First-principles data

formula	symmetry	case	theory	remark	result
Zn6STe5	#6	mercury atom occupying a zinc lattice site (site 5 of 6), substitution level 1/12	LDA	-	energy of substitution 0.80 eV
Al6P2AsSb3	#156	-	HSE06	-	calculated maximum bandgap in the neighbourhood of the Fermi energy 0.907 eV; calculated energy gap between occupied and unoccupied states 0.907 eV
ScPt2Zn2Ga2	R-3m	(0001) surface, 20.7 Å film	r²SCAN+SOC	-	N(E) within ~0.2 eV of E_F 0.423 states/eV per atom
SnTeS4	Pmn21	sheet, 2 layers	HISS	-	E_vac − E_VBM 6.51 eV
Ga2V3N	#213	fluorine atom occupying a nitrogen lattice site, substitution level 1/4	r2SCAN	-	energy of substitution 0.95 eV
Zn3LiRu2Zr6	#107	-	r2SCAN	-	N(E) within ~0.4 eV of E_F 0.569 states/eV per atom; polycrystalline shear modulus in the Voigt-Reuss-Hill approximation 53.42 GPa; Hill Young's modulus E_H 139.8 GPa; alloy formation enthalpy from the P4/mmm parent compounds Zr3RuZn2 and Zr3RuLi2 -24.54 meV atom⁻¹; Voigt-Reuss-Hill Poisson ratio ν_VRH 0.309; polycrystalline longitudinal sound velocity 5.132 km/s
AgYCaTe3	#63	-	r2SCAN	-	V/N 29.9 A^3/atom
CdHgS2	Pmc21	(010) surface, 21.5 Å film	HSE06	-	calculated bandgap energy 1.49 eV
CuPd6Pt	#123	neutral vacant copper site, periodic cell with 32 atoms	r2SCAN	-	average nearest-neighbor outward relaxation at the defect site -0.018 angstrom; greatest distance moved by any host atom 0.021 angstrom
RbGeFBr2	P21/m	neutral Br vacancy, 40-atom cell	r2SCAN	doubtful: the result may have an error that comes from the set-up or the analysis	maximum local spin moment 0.118 μ_B
Co3PtPd2	-	(100) film, about 11 Å thick (on the ordered crystal's own axes), with Ni for the outermost Pd	HSE06	-	calculated bandgap energy 0.00 eV
Al2PBi	#122	tellurium atom occupying a phosphorus lattice site, substitution level 1/8	r2SCAN	-	energy of substitution 1.39 eV
Pd6Sb2P (10-10) surface	#189	6.0-Å-thick slab	optB88-vdW	-	N(E) within ~0.2 eV of E_F 0.400 states/eV per atom
SnCaSe2	#123	-	PET-MAD-S 1.6 (machine-learned potential)	-	B_0 52 GPa
GaV2C	#194	cobalt atom occupying a gallium lattice site, substitution level 1/8	PBEsol+DMFT	-	largest persistent d-electron local moment in the paramagnet 1.007 μ_B; maximum short-time (τ = 0) d-shell moment 1.791 μ_B
delta-SnAu	#194	titanium atom occupying a tin lattice site, x_Ti = 25%	GAM	-	N(E) within ~0.4 eV of E_F 0.775 states/eV per atom